crystal; space group; functional; heat of formation [eV/atom]
indium gallium sulfide (InGa2S3); Cm, No. 8; DFT-HSE06; -0.71
strontium copper phosphide (SrCu2P2); I4/mmm, No. 139; DFT-r2SCAN; -0.64
Cs[B(OH)3]Cl; P3, No. 143; DFT-r2SCAN; -1.74
lithium palladium germanide (Li2PdGe2); I41/amd, No. 141; DFT-r2SCAN; -0.43